Simulation summary

Au2Al2Se3Te (space group C2)
functional: SevenNet-0+D3(BJ) (machine-learned potential)
remark: doubtful: it relaxed to a cell whose proportions differ from the given one's by over 8%; without LO-TO splitting
maximum zone-center phonon frequency (no LO-TO splitting): 351 1/cm

double perovskite LiLa<sub>2</sub>NbO<sub>6</sub>, +4.5% shear strain between [001] and [010]
functional: HSE
remark: without LO-TO splitting
maximum zone-center phonon frequency (no LO-TO splitting): 734 1/cm

Al<sub>6</sub>P<sub>5</sub>As (space group P3m1), at 0.5 GPa
functional: r²SCAN
remark: without LO-TO splitting
maximum zone-center phonon frequency (no LO-TO splitting): 487 1/cm

HfSnS<sub>4</sub> (space group Cmmm)
functional: GGA-PBEsol
remark: without LO-TO splitting
maximum zone-center phonon frequency (no LO-TO splitting): 390 1/cm